Task: estimate the optB88-vdW result for Pt2S2Se4Ti in P3m1, No. 156.
Answer: N(E) within ~0.2 eV of EF 0.203 states/eV per atom

Q: What does optB88-vdW give for HgMnPd in P4/nmm, No. 129 (remark: not the ground state)?
A: The N(E) within ~0.2 eV of EF is 0.689 states/eV per atom, the DOS spin polarization near EF is 49.87 % and the largest atomic spin magnetic moment is 2.790 Bohr magnetons.

Task: estimate the hybrid DFT (HSE06) result for SrCa3Ag in Pm-3m (remark: doubtful).
Answer: N(E) within ~0.2 eV of EF 1.239 states/eV per atom

Q: What does WC give for TaRh2Al3 in P4mm (on the lattice of TaAg2Al3) (remark: doubtful: a control may not isolate what it is meant to, or may not be quite as described)?
A: The N(E) within ~0.2 eV of EF is 0.482 states/eV per atom.

Q: What does r2SCAN+D3(BJ)-ATM give for ZrHfAlC in P-3m1 (on the lattice of ZrNbAlC)?
A: The N(E) within ~0.2 eV of EF is 0.314 states/eV per atom.

Q: What does rMS-RPBEl give for AlMo in P4/mmm, No. 123?
A: The N(E) within ~0.2 eV of EF is 0.616 states/eV per atom and the average Fermi velocity is 7.158 10⁵ m/s.

Q: What does OFR2 give for AgMgPdY in F-43m, No. 216?
A: The N(E) within ~0.2 eV of EF is 0.633 states/eV per atom and the average Fermi velocity is 6.045 10⁵ m/s.

Task: estimate the hybrid DFT (HSE06) result for MoNbW2 in F-43m, No. 216 (remark: doubtful).
Answer: N(E) within ~0.2 eV of EF 0.319 states/eV per atom

Q: What does SOGGA11 give for AuCaHg3 in I4mm, No. 107?
A: The N(E) within ~0.2 eV of EF is 0.466 states/eV per atom.

Task: estimate the DFT (LDA) result for SnCSi in Imm2 (-1.2% biaxial strain in the (001) plane).
Answer: N(E) within ~0.2 eV of EF 0.163 states/eV per atom, total energy per atom referenced to zero strain 3.007 meV per atom and average in-plane stress (σxx + σyy)/2 (tensile > 0) -2.352 GPa

Q: What does WC give for LaPd2Y in Fm-3m, No. 225 (keeping the LaYAg2 lattice)?
A: The N(E) within ~0.2 eV of EF is 0.752 states/eV per atom and the average Fermi velocity is 5.324 10⁵ m/s.

Q: What does hybrid DFT (HSE06) give for In5N4P in R3m (at 10 GPa)?
A: The N(E) within ~0.2 eV of EF is 0.057 states/eV per atom.

Task: estimate the SCAN result for GeSn in P-3m1, No. 164.
Answer: N(E) within ~0.2 eV of EF 0.215 states/eV per atom and average Fermi velocity 4.597 10⁵ m/s

Q: What does AM05 give for ε-FeSi-type NiSi?
A: The N(E) within ~0.2 eV of EF is 0.333 states/eV per atom.

Task: estimate the hybrid DFT (HSE06) result for BaGa2Ge2 in I4/mmm, No. 139.
Answer: N(E) within ~0.2 eV of EF 0.266 states/eV per atom, shear modulus (VRH average) 14.24 GPa, Hill Young's modulus EH 38.72 GPa, c11 66.11 GPa, c12 43.09 GPa and c13 37.44 GPa

Task: estimate the PBEsol+SOC result for Ag2In in Cmcm.
Answer: N(E) within ~0.2 eV of EF 0.277 states/eV per atom

Q: What does DFT (r2SCAN) give for YTiZr in P3m1?
A: The N(E) within ~0.2 eV of EF is 1.607 states/eV per atom, the average Fermi velocity is 2.385 10⁵ m/s, the polarization-averaged intraband plasma energy is 3.619 eV, the basal-plane Drude plasma energy ħω_p is 3.826 eV, the Drude plasma frequency for light polarized along c is 3.163 eV and the ρ0λ averaged over transport directions is 10.97 10⁻¹⁶ Ω m².

Task: estimate the DFT (PBEsol) result for AlCuF5 in Immm, No. 71.
Answer: N(E) within ~0.2 eV of EF 0.226 states/eV per atom, DOS spin polarization near EF -99.99 % and largest atomic spin magnetic moment 0.753 Bohr magnetons

Task: estimate the BEEF-vdW result for Au2In2Sb in P-3m1, No. 164 (remark: doubtful).
Answer: N(E) within ~0.2 eV of EF 0.420 states/eV per atom

Task: estimate the TM result for NNb2Ti in P4/nmm, No. 129.
Answer: N(E) within ~0.2 eV of EF 0.744 states/eV per atom

Q: What does DFT (LDA) give for AgCuSn4 in P4/mmm, No. 123?
A: The N(E) within ~0.2 eV of EF is 0.446 states/eV per atom.

Q: What does PBEsol+SOC give for PtS4Se2V2 in P3m1, No. 156?
A: The N(E) within ~0.2 eV of EF is 0.447 states/eV per atom, the largest atomic spin magnetic moment is 1.136 Bohr magnetons and the maximum absolute local orbital moment is 0.019 Bohr magnetons.

Q: What does DFT (LDA) give for GdMn3Ti2 in P4/mmm, No. 123 (remark: not the ground state)?
A: The N(E) within ~0.2 eV of EF is 1.086 states/eV per atom, the DOS spin polarization near EF is -47.53 % and the largest atomic spin magnetic moment is 6.912 Bohr magnetons.

Task: estimate the PBEsol+SOC result for IrMo2Zn in P4/mmm, No. 123.
Answer: N(E) within ~0.2 eV of EF 0.886 states/eV per atom